DFT results

When GaN [R3m] is calculated with r2SCAN, the highest principal lattice thermal conductivity (LTC) at 300 K from an r2SCAN phonon BTE calculation is 192.56 W m⁻¹ K⁻¹.
We ran isotropic Eliashberg theory in r2SCAN on Ni3ZnN (nickel zinc nitride) [P63/mmc, no. 194] and found that its superconducting critical temperature Tc from the isotropic Eliashberg equations is 14.1 K. In experiments on Ni3ZnN (cubic anti-perovskite, Pm-3m), the superconducting temperature is 3 K.
When C29H4 [P-3m1] is calculated with r2SCAN+rVV10, the formation energy is 0.0 eV atom⁻¹.
We ran r2SCAN+rVV10 on RbNbS2 (rubidium niobium sulfide) [P63/mmc, no. 194] and found that its cell volume per atom is 21 Å³ per atom.
We ran r2SCAN on Pd4Pt16As5Se11 [P1, no. 1] and found that its cell volume per atom is 19 Å³ per atom.
We ran r2SCAN on Mg2BiN (magnesium bismuth nitride) [P63/mmc, no. 194] and found that its magnetic moment per atom is 0.0 μ_B/atom.
We ran r2SCAN on Y2ScN2Cl [P63/mmc, no. 194] and found that its root-mean-square band velocity at EF is 3.91 10⁵ m/s, its ωp (E ∥ a) is 3.13 eV, its Drude plasma frequency for E ∥ b is 3.13 eV and its c-axis plasma frequency is 1.66 eV.
When intermetallic Ho2AgIn3 [P3m1, no. 156] is calculated with r2SCAN, from the Fermi surface, the average plasma frequency ωp is 2.37 eV.